Calculated properties

bare Ru(0001), reaction NiCp2 → C10H9Ni* + H* (by C-H scission; NiCp2 = bis(cyclopentadienyl)nickel) at a full inhibitor layer of aniline (bound by aniline → C6H6N* + ½ H2; 1.9 per nm²), 1.57 nm² cell, gas at 10 Pa by transition-state theory on optB88-vdW//r²SCAN+rVV10 (remark: not checked against measurements; from a constrained structure, not a true saddle; the top may be a constrained point on the way into the layer; with estimated vibrations) → Arrhenius activation energy referenced to the adsorbed state at 250 °C 0.08 eV, log10(k/s⁻¹) from the adsorbed state at 250 °C 9.5, log10 of the back-reaction rate constant in s⁻¹ at 250 °C 5.3, log10 of the reaction probability at 250 °C -0.1
OH-terminated amorphous SiO2 (4.1 OH nm⁻²), reaction O-H* + HfCl4 → O-HfCl3* + HCl at a full inhibitor layer of (tert-butyl)(dimethylamino)dimethylsilane (bound by SiMe2(tBu)(NMe2) + H* → SiC6H15* + C2H7N; 2.1 per nm²), less one molecule per cell,, 1.45 nm² supercell, gas pressure 10 Pa by transition-state theory on HSE06-D3(BJ)//r²SCAN+rVV10 (remark: not checked against measurements; one patch of a glass that a learned potential made; the slab has a lower form; with estimated vibrations) → Arrhenius activation energy referenced to the adsorbed state at 250 °C 0.58 eV, log10(k/s⁻¹) from the adsorbed state at 250 °C 7.5, log10 of the back-reaction rate constant in s⁻¹ at 250 °C 11.4, log10 of the reaction probability at 250 °C 0.0
Si-H/NH-terminated β-Si3N4(0001) (6.0 and 6.0 nm⁻², respectively), reaction Ru(tmm)(CO)3 → Ru(tmm)(CO)2* + CO (Ru(tmm)(CO)3 = tricarbonyl(trimethylenemethane)ruthenium), 1.50 nm² supercell, gas pressure 10 Pa by transition-state theory on r²SCAN+rVV10 (remark: this method missed its lab check on sticking probabilities; from a constrained structure, not a true saddle; with estimated vibrations) → Arrhenius activation energy referenced to the adsorbed state at 250 °C 1.66 eV, log10 of the pre-exponential factor for the reaction from the adsorbed state in s⁻¹ at 250 °C 11.3, log10(k/s⁻¹) from the adsorbed state at 250 °C -4.6, log10 of the reaction probability at 250 °C -17.5
OH-terminated amorphous Al2O3 (7.2 OH nm⁻²), reaction C10H23OSi* + H2 → C10H24OSi + H* at a full inhibitor layer of (dimethylamino)dimethyl(octyl)silane (bound by SiMe2(nOct)(NMe2) + H* → SiC10H23* + C2H7N; 2.7 per nm²), 1.11 nm² supercell, gas pressure 10 Pa by transition-state theory on HSE06-D3(BJ)//r²SCAN+rVV10 (remark: r2SCAN+rVV10 missed its lab check on layers' densities and losses; crowded by its periodic images; includes a surface proton's move; one patch of a glass that a learned potential made; the slab has a lower form) → Arrhenius activation energy referenced to the adsorbed state at 250 °C 1.76 eV, log10(k/s⁻¹) from the adsorbed state at 250 °C -5.4
clean TiN(100) surface, reaction [C2H5S]* + Ru(tmm)(CO)3 → [C2H5S]Ru(tmm)(CO)2* + CO (Ru(tmm)(CO)3 = tricarbonyl(trimethylenemethane)ruthenium) at a full inhibitor layer of diethyl disulfide (bound by Et2S2 → 2 C2H5S*; 2.8 per nm²), 1.78 nm² supercell, gas pressure 10 Pa by transition-state theory on r²SCAN+rVV10 (remark: not checked against measurements; a higher saddle may lie on the way; from a constrained structure, not a true saddle; its electronic state is in doubt; with estimated vibrations) → Arrhenius activation energy referenced to the adsorbed state at 250 °C 2.42 eV, log10 of the pre-exponential factor for the reaction from the adsorbed state in s⁻¹ at 250 °C 11.3, log10(k/s⁻¹) from the adsorbed state at 250 °C -12.0
amorphous WO3 with 4.1 OH per nm² (a model of tungsten's native oxide), carrying the product of MoF6 → MoF5* + F*, reaction MoF5* + H2 → MoHF4* + HF, 1.46 nm² cell, gas at 10 Pa by transition-state theory on HSE06-D3(BJ)//r²SCAN+rVV10 (remark: not checked against measurements; a higher saddle may lie on the way; an unconfirmed saddle; one patch of a glass that a learned potential made; the precursor's own reaction is doubtful) → Arrhenius activation energy referenced to the adsorbed state at 250 °C 1.57 eV, log10(k/s⁻¹) from the adsorbed state at 250 °C -4.6, log10 of the reaction probability at 250 °C -17.6
Si0.5Ge0.5(100)-2×1 surface with one hydrogen atom bonded to each end of every dimer, reaction Ge-H* + SiCl4 → Ge-Cl* + SiHCl3, 1.22 nm² supercell, gas pressure 10 Pa by transition-state theory on rev-vdW-DF2//r²SCAN+rVV10 (remark: this method missed its lab check on sticking probabilities; one random arrangement of the alloy) → Arrhenius activation energy referenced to the adsorbed state at 250 °C 1.36 eV, log10(k/s⁻¹) from the adsorbed state at 250 °C -1.0, log10 of the back-reaction rate constant in s⁻¹ at 250 °C -1.3, log10 of the reaction probability at 250 °C -14.8
OH-terminated amorphous HfO2 (6.7 OH nm⁻²), reaction O-H* + GaMe3 → O-GaMe2* + CH4 (GaMe3 = trimethylgallium) at a full inhibitor layer of (dimethylamino)trimethylsilane (bound by SiMe3(NMe2) + H* → SiC3H9* + C2H7N; 2.5 per nm²), less one molecule per cell,, 1.19 nm² supercell, gas pressure 10 Pa by transition-state theory on optB88-vdW//r²SCAN+rVV10 (remark: not checked against measurements; one patch of a glass that a learned potential made; with estimated vibrations) → Arrhenius activation energy referenced to the adsorbed state at 250 °C 0.37 eV, log10(k/s⁻¹) from the adsorbed state at 250 °C 9.6, log10 of the back-reaction rate constant in s⁻¹ at 250 °C -6.8, EA (Arrhenius) for volatile product desorption at 250 °C 0.20 eV, lg(k_des/s⁻¹) for gaseous product desorption, T = 250 °C 10.7, log10 of the reaction probability at 250 °C -0.1